First-principles data

Q: What does PBEsol give for Mg4S3Te (P3m1)?
A: The frequency of the lowest Γ-point optical mode (negative values denote imaginary frequencies) is 38.65 cm^-1, the mean electronic dielectric constant ε∞ is 4.638 and the n∞ (orientational average) is 2.154.

Q: What does MACE-MPA-0 (machine-learned potential) give for niobium sulfide (Nb2S5) (I4/mmm)?
A: The frequency of the lowest Γ-point optical mode (negative values denote imaginary frequencies) is -94.29 cm^-1.

Task: estimate the PBE result for B2NP (P-4m2).
Answer: frequency of the lowest Γ-point optical mode (negative values denote imaginary frequencies) 410.1 cm^-1

Q: What does PET-OMat-S (machine-learned potential) give for Hf3N8Si3 (P-6)?
A: The frequency of the lowest Γ-point optical mode (negative values denote imaginary frequencies) is -107.8 cm^-1.

Task: estimate the PET-OMat-S (machine-learned potential) result for Co9PtNi2 (P4/mmm).
Answer: frequency of the lowest Γ-point optical mode (negative values denote imaginary frequencies) 94.68 cm^-1

Task: estimate the SevenNet-0 (machine-learned potential) result for SSeSn2 (P4/mmm) (ε_[100] = +0.8%, uniaxial).
Answer: frequency of the lowest Γ-point optical mode (negative values denote imaginary frequencies) -122.2 cm^-1

Task: estimate the PBEsol result for K2TiF6 (potassium hexafluorotitanate) (P-3m1).
Answer: frequency of the lowest Γ-point optical mode (negative values denote imaginary frequencies) 38.57 cm^-1

Q: What does PBEsol give for GeSiC2 (R3m)?
A: The frequency of the lowest Γ-point optical mode (negative values denote imaginary frequencies) is 201.8 cm^-1.

Task: estimate the r2SCAN result for yttrium aluminum nitride (YAlN2) (I41/amd).
Answer: frequency of the lowest Γ-point optical mode (negative values denote imaginary frequencies) -314.4 cm^-1

Q: What does PET-OMat-S (machine-learned potential) give for intermetallic AgCo3 (Pmmm)?
A: The frequency of the lowest Γ-point optical mode (negative values denote imaginary frequencies) is 109.6 cm^-1.

Q: What does optB88-vdW give for magnesium osmium hydride (Mg2OsH6) (Fm-3m)?
A: The frequency of the lowest Γ-point optical mode (negative values denote imaginary frequencies) is -164.4 cm^-1.

Task: estimate the MACE-MPA-0 (machine-learned potential) result for palladium mercury magnesium oxide (Pd2HgMgO4) (C2/m).
Answer: frequency of the lowest Γ-point optical mode (negative values denote imaginary frequencies) 66.37 cm^-1

Q: What does optB88-vdW give for antiperovskite CTi3Tl?
A: The frequency of the lowest Γ-point optical mode (negative values denote imaginary frequencies) is 139.2 cm^-1.

Q: What does Stillinger-Weber (force field) give for CdHgSSe (Pmm2)?
A: The frequency of the lowest Γ-point optical mode (negative values denote imaginary frequencies) is 90.05 cm^-1.

Task: estimate the LDA result for potassium cadmium phosphide (KCd4P3) (R-3m).
Answer: frequency of the lowest Γ-point optical mode (negative values denote imaginary frequencies) 44.46 cm^-1

Q: What does PBE give for TiSiO4 (titanium orthosilicate) (Cmmm) ((001) biaxial strain, ε = +0.5%)?
A: The frequency of the lowest Γ-point optical mode (negative values denote imaginary frequencies) is -62.54 cm^-1.

Q: What does SevenNet-l3i5 (machine-learned potential) give for nickel hafnium oxide (NiHfO3) (R-3)?
A: The frequency of the lowest Γ-point optical mode (negative values denote imaginary frequencies) is 110.1 cm^-1.

Q: What does PET-MAD-S 1.6+D3(BJ) (machine-learned potential) give for FMgPZn (P-6m2)?
A: The frequency of the lowest Γ-point optical mode (negative values denote imaginary frequencies) is 56.90 cm^-1.

Task: estimate the MACE-MPA-0 (machine-learned potential) result for Al3AsNP (P3m1).
Answer: frequency of the lowest Γ-point optical mode (negative values denote imaginary frequencies) 79.25 cm^-1

Task: estimate the r2SCAN result for a sheet of In3GaSe3S (+0.75% biaxial strain in its plane).
Answer: frequency of the lowest Γ-point optical mode (negative values denote imaginary frequencies) 43.95 cm^-1

Task: estimate the PBEsol result for AsPSiZn (P3m1).
Answer: frequency of the lowest Γ-point optical mode (negative values denote imaginary frequencies) 65.08 cm^-1

Q: What does r2SCAN give for CV2 (P-3m1) ((0001) biaxial strain, ε = +2.25%)?
A: The frequency of the lowest Γ-point optical mode (negative values denote imaginary frequencies) is 202.5 cm^-1.

Task: estimate the rev-vdW-DF2 result for a free-standing 2D crystal of GePTe2Ti.
Answer: frequency of the lowest Γ-point optical mode (negative values denote imaginary frequencies) 40.80 cm^-1

Task: estimate the PBEsol result for SnSi2O6 (C2/c).
Answer: frequency of the lowest Γ-point optical mode (negative values denote imaginary frequencies) 117.2 cm^-1, mean electronic dielectric constant ε∞ 3.102 and n∞ (orientational average) 1.761

Task: estimate the PET-OMat-S (machine-learned potential) result for calcium titanium sulfide (CaTi2S4) (Imma).
Answer: frequency of the lowest Γ-point optical mode (negative values denote imaginary frequencies) 61.55 cm^-1

Task: estimate the PBEsol result for CdZn2O3 (I-4m2) (-0.75% biaxial strain in the (001) plane).
Answer: frequency of the lowest Γ-point optical mode (negative values denote imaginary frequencies) 73.17 cm^-1

Task: estimate the SevenNet-0 (machine-learned potential) result for Mg3S2Te (P3m1).
Answer: frequency of the lowest Γ-point optical mode (negative values denote imaginary frequencies) 54.62 cm^-1

Q: What does PBE give for Ge5Si (P3m1) (+2.25% equibiaxial strain in (11-20), other strain components zero)?
A: The frequency of the lowest Γ-point optical mode (negative values denote imaginary frequencies) is 57.71 cm^-1.

Q: What does MACE-MPA-0 (machine-learned potential) give for intermetallic Zr3Ag (Pm-3m) ((001) biaxial strain, ε = -1.5%)?
A: The frequency of the lowest Γ-point optical mode (negative values denote imaginary frequencies) is 96.37 cm^-1.

Q: What does GFN1-xTB (tight binding) give for fluorite-type nickel disilicide (ε_[110] = -1.5%, uniaxial)?
A: The frequency of the lowest Γ-point optical mode (negative values denote imaginary frequencies) is 137.3 cm^-1.

Task: estimate the WC result for gold nickel boride (AuNiB) (Pmn21).
Answer: frequency of the lowest Γ-point optical mode (negative values denote imaginary frequencies) 80.59 cm^-1

Task: estimate the PBE result for rhombohedral barium titanate (R3m) ((0001) biaxial strain, ε = -2%).
Answer: frequency of the lowest Γ-point optical mode (negative values denote imaginary frequencies) 159.2 cm^-1, mean electronic dielectric constant ε∞ 5.731, n∞ (orientational average) 2.394 and refractive index difference ne − no -0.101
Experimentally, unstrained BaTiO3 (P4mm) has an electronic permittivity of 5.8 (square of refractive index) and a refractive index of 2.365 (at 546 nm). Experimentally, unstrained BaTiO3 (tetragonal, P4mm) has a size of the birefringence of 0.073 (single crystal, 293 K, average of four crystals, optically negative).